With r2SCAN, we obtain for a Ga atom (bonded to 4 O at 1.84 to 1.90 Å) (the lower in coupling of 2 such) in amorphous In-Ga-Zn oxide (In:Ga:Zn = 2:3:1) (defect-free, quenched sample 6) (remark: such values missed their lab check; a learned potential made the glass) a gallium-71 quadrupolar coupling C_Q of 8.7 MHz and a quadrupolar asymmetry of 0.33. Calculations on a Ga atom (bonded to 4 O; 3.94 Å from the defect) at an O vacancy (charge +2; the missing O was bonded to 3 Ga; nearest metals Ga at 1.6 Å, Ga at 2.2 Å, Ga at 2.6 Å, Ga at 3.3 Å and Ga at 3.4 Å) in amorphous Ga-Zn-O with Ga:Zn = 5:1 with LAK on r²SCAN geometries (remark: such values missed their lab check; a learned potential made the glass; includes a lasting rearrangement of the glass) yield a gallium-71 quadrupolar coupling C_Q of 12.1 MHz. With LAK on r²SCAN geometries, we obtain for a Ga atom (bonded to 4 O; 3.37 Å from the defect) at interstitial H (charge -1; as H on metal; nearest metals Ga at 1.5 Å, Ga at 2.6 Å, Ga at 3.4 Å, Ga at 3.4 Å and Ga at 3.5 Å) in amorphous Ga2O3 (a-Ga2O3) (remark: such values missed their lab check; a learned potential made the glass; usually not the lowest form at this charge) a gallium-71 quadrupolar coupling C_Q of -23.7 MHz. With r2SCAN, we obtain for a Ga atom (bonded to 4 O at 1.84 to 1.89 Å) in amorphous In-Ga-Zn-O (In:Ga:Zn = 1:4:1) (pristine structure from quench run 8) (remark: such values missed their lab check; a learned potential made the glass) a gallium-71 quadrupolar coupling C_Q of -17.5 MHz and a quadrupolar asymmetry of 0.28. Calculations on a Ga atom (bonded to 4 O; 3.78 Å from the defect) at interstitial H (charge -1; as a hydroxyl; nearest metals Ga at 2.3 Å, Zn at 2.4 Å, Ga at 2.5 Å, Ga at 2.5 Å and Zn at 2.7 Å) in amorphous Ga-Zn-O with Ga:Zn = 2:1 with r2SCAN (remark: such values missed their lab check; a learned potential made the glass; metals trap two of the electrons; includes a lasting rearrangement of the glass) yield a gallium-71 quadrupolar coupling C_Q of 16.8 MHz and a quadrupolar asymmetry of 0.31. With r2SCAN, we obtain for a Ga atom (bonded to 4 O at 1.79 to 1.90 Å) in amorphous Ga-Zn oxide (Ga:Zn = 1:5) (defect-free, quenched sample 4) (remark: such values missed their lab check; a learned potential made the glass) a gallium-71 quadrupolar coupling C_Q of -19.6 MHz and a quadrupolar asymmetry of 0.19. Calculations on a Ga atom (bonded to 5 O; 3.18 Å from the defect) at an O vacancy (charge +2; the missing O was bonded to 2 In and 1 Ga; nearest metals In at 2.2 Å, In at 2.2 Å, Ga at 2.9 Å, In at 3.1 Å and Ga at 3.2 Å) in amorphous In-Ga-O with In:Ga = 2:1 with LAK on r²SCAN geometries (remark: such values missed their lab check; a learned potential made the glass) yield a gallium-71 quadrupolar coupling C_Q of -9.8 MHz. With HSE06 on r²SCAN geometries, we obtain for a Ga atom (bonded to 4 O; 3.27 Å from the defect) at an O vacancy holding one H (charge +1; as H on metal; the missing O was bonded to 1 Ga and 3 Zn; nearest metals Zn at 1.6 Å, Ga at 2.3 Å, Zn at 2.5 Å, Ga at 3.0 Å and Zn at 3.2 Å) in amorphous In-Ga-Zn oxide (In:Ga:Zn = 1:3:6) (remark: such values missed their lab check; a learned potential made the glass) a gallium-71 quadrupolar coupling C_Q of 10.7 MHz. With r2SCAN, we obtain for a Ga atom (bonded to 4 O; 2.68 Å from the defect) at interstitial H (charge -1; as H on metal; nearest metals Ga at 1.5 Å, Ga at 2.7 Å, Ga at 2.9 Å, In at 3.2 Å and Ga at 3.3 Å) in amorphous In-Ga-O with In:Ga = 1:5 (remark: such values missed their lab check; a learned potential made the glass; usually not the lowest form at this charge; includes a lasting rearrangement of the glass) a gallium-71 quadrupolar coupling C_Q of -21.5 MHz and a quadrupolar asymmetry of 0.45. Calculations on a Ga atom (bonded to 5 O at 1.88 to 1.94 Å) in amorphous In-Ga-O with In:Ga = 1:2 (pristine structure from quench run 4) with HSE06 on r²SCAN geometries (remark: such values missed their lab check; a learned potential made the glass) yield a gallium-71 quadrupolar coupling C_Q of 9.3 MHz. With r2SCAN, we obtain for a Ga atom (bonded to 5 O at 1.86 to 2.05 Å) in amorphous In-Ga-O with In:Ga = 1:1 (pristine structure from quench run 5) (remark: such values missed their lab check; a learned potential made the glass) a gallium-71 quadrupolar coupling C_Q of -14.3 MHz and a quadrupolar asymmetry of 0.57. Calculations on a Ga atom (bonded to 4 O; to 5 O without the defect; 2.28 Å from the defect) at an O vacancy (charge +2; the missing O was bonded to 1 In, 2 Ga and 1 Zn; nearest metals In at 2.2 Å, Ga at 2.3 Å, Ga at 2.3 Å, Zn at 2.4 Å and Ga at 3.2 Å) in amorphous In-Ga-Zn-O (In:Ga:Zn = 1:2:1) with LAK on r²SCAN geometries (remark: such values missed their lab check; a learned potential made the glass; includes a lasting rearrangement of the glass) yield a gallium-71 quadrupolar coupling C_Q of -9.8 MHz.